ωB97M-V//ωB97X-D3(BJ) gives gaseous NbOF2 (name: difluorooxoniobium) an E(cation, optimized) − E(cation, neutral geometry) of -0.38 eV and an energy change on structural relaxation of the anion after vertical electron attachment of -0.11 eV.
ωB97M-V//ωB97X-D3(BJ) gives gaseous NiHCl (name: chlorohydridonickel) an energy change on relaxation and rearrangement of the cation after vertical ionization of -2.99 eV and an energy change on structural relaxation of the anion after vertical electron attachment of -0.23 eV.